cubic CuHfNbTa (F-43m) by SevenNet-l3i5 (machine-learned potential) -> shear modulus (Hill average) 18.67 GPa, Young's modulus (Hill average) 53.55 GPa, elastic constant C11 135.3 GPa, elastic constant C12 134.1 GPa, elastic constant C44 59.25 GPa, Poisson's ratio (Hill average) 0.434
trigonal Al2In4PSb5 (P3m1), -1.5% biaxial strain in the (0001) plane by r2SCAN -> volume 30.9 Å³ per atom
tetragonal AgZn2Zr3 (P4/mmm) by MACE-MPA-0 (machine-learned potential) -> bulk modulus 94 GPa
ScGaAl2N4 (P-42m), -4.5% uniaxial strain along [001] by WC -> calculated smallest direct gap 3.239 eV
B1 CHf, +1.5% uniaxial strain along [110] by PET-OMat-S (machine-learned potential) (remark: without LO-TO splitting) -> highest zone-center phonon frequency 378 cm⁻¹
Pt3Mg2Cu (P-3m1) by HSE06 -> volume 15.2 Å³ per atom
monoclinic AgC2Cu (C2/m), on the lattice of AgCuO2 by AM05 -> density of states within about 0.2 eV of the Fermi level 0.248 states/eV per atom, mean Fermi velocity 3.763 10⁵ m/s
cotunnite HfO2 (Pnma), -3% uniaxial strain along [010] by PET-OMat-S (machine-learned potential) -> energy relative to the unstrained cell 7.441 meV/atom, uniaxial stress, positive in tension -8.086 GPa